{"formula": "IrMgLi2", "sg": "P-43m, #215", "xc": "DFT (r2SCAN)", "real part of the dielectric constant at a wavelength of 633 nm": -12, "ε″(633 nm)": 19}